{"formula": "hexagonal Mn4NiAuN2", "sg": "P-6m2", "xc": "PBEsol+DMFT", "maximum long-time d-shell magnetic moment in the paramagnetic phase [μB]": 2.741, "instantaneous d-shell moment (maximum over sites) [μB]": 3.135}
{"formula": "tetragonal IrAuSn4(101) surface", "sg": "P4/mmm", "case": "slab thickness = 3.8 Å", "xc": "r²SCAN", "mean nearest-neighbour distance [Å]": 2.706, "slab thickness between the outermost nuclei [Å]": 2.055, "minimum distance between any two atoms [Å]": 2.636}
{"formula": "Mg2TeO5", "sg": "C2/c", "case": "neutral Mg-on-Te antisite, 48-atom cell", "xc": "TM", "calculated energy of the lowest unoccupied state relative to the highest occupied state [eV]": 0.796}
{"formula": "monoclinic Hf2ZrV2Se10", "sg": "C2/m", "case": "2D sheet, 2L", "xc": "HSE06+D3(BJ)", "net spin moment [μB per atom]": 0.17}
{"formula": "orthorhombic MoP2 (molybdenum diphosphide)", "sg": "Cmc21", "case": "As(Mo) center, 25% As-doped", "xc": "N12-SX", "average DOS within approximately ±0.4 eV of the Fermi level [states/eV per atom]": 0.210}
{"formula": "Ta2WMoSe8", "sg": "P1", "case": "neutral W-on-Se antisite (site 5 of 8), 24-atom cell", "xc": "r²SCAN+rVV10", "mean outward NN displacement Δr around the defect [Å]": -0.117, "maximum atomic displacement in the host lattice [Å]": 0.144}
{"formula": "GeSbTe3", "case": "S(Te) center (next to 1 Ge and 2 Sb) in a sheet, 16.7% S-doped", "xc": "GGA-PBEsol", "average DOS within approximately ±0.4 eV of the Fermi level [states/eV per atom]": 0.465}
{"formula": "tetragonal Li4OBr2(100) surface", "sg": "I4/mmm", "case": "slab thickness = 7.8 Å", "xc": "r²SCAN", "calculated electronic band gap [eV]": 4.59}
{"formula": "tetragonal HfRh2Zn", "sg": "P4/mmm", "case": "neutral C(i) center, 32-atom supercell, referenced to the pure elements", "xc": "HSE", "remark": "doubtful: it includes the strain energy of another functional's geometry", "formation energy E_f [eV]": 3.44}
{"formula": "orthorhombic MgCd2ZnTe2S2", "sg": "Cmm2", "xc": "r²SCAN", "formation energy [eV atom⁻¹]": -0.81}
{"formula": "Sr2Zn3O5", "sg": "Immm", "case": "neutral O vacancy (site 3 of 3), 50-atom cell, from the pure elements", "xc": "GGA-PBEsol", "formation energy E_f [eV]": 3.86}
{"formula": "cubic boron nitride", "case": "Fe(B) center, site fraction 1/27", "xc": "GGA-PBEsol", "calculated energy of the lowest unoccupied state relative to the highest occupied state [eV]": 0.000}